| Formula | Symmetry | Theory | Volume [Å³/atom] |
|---|---|---|---|
| NaInO2 (sodium indate) | R-3m | OFR2 | 12.3 |